Calculated properties

YLuAg4O8 [I-4]
functional: r²SCAN
DOS within ~0.4 eV of E_F: 0.519 states/eV per atom

trigonal Cd2Hg2SeTe3 [P3m1]
functional: Stillinger-Weber (force field)
V/N: 32.3 Å³ per atom

C12H24N2Se2 [P-1]
functional: r2SCAN+D3(BJ)
V/N: 9.1 Å³ per atom

tetragonal NbIr [P4/mmm], under uniaxial strain of -2% in the [001] direction
functional: GGA-PBEsol
R(589 nm): 55.41 %
193 nm refractive index: 1.219
Im(ñ) at 193 nm: 2.659

tetragonal Nb8Ag [I4/mmm]
functional: SevenNet-0 (machine-learned potential)
G_VRH: 11.00 GPa
E_VRH: 32.24 GPa
single-crystal elastic constant C11: 183.3 GPa
single-crystal elastic constant C12: 147.6 GPa
single-crystal elastic constant C13: 143.1 GPa
single-crystal elastic constant C33: 185.0 GPa

triclinic Ge6TeSe3S2 [P1]
functional: GGA-PBEsol
V/N: 21.9 Å³ per atom

tetragonal Ca5Ag4Al [P4/mmm]
functional: rev-vdW-DF2
remark: doubtful: it includes the strain energy of another functional's geometry
enthalpy of formation: -0.31 eV atom⁻¹

trigonal Fe3Co3Pt4 [P3m1]
functional: r²SCAN
magnetic moment per atom: 1.54 μ_B/atom